{"formula": "Sc₃RhC₄", "sg": "C2/m", "xc": "r2SCAN", "density [g/cm³]": 5.12, "energy above competing phases [meV/atom]": -28, "cohesive energy [eV/atom]": 6.62, "states at Fermi level [per eV per atom]": 0.19}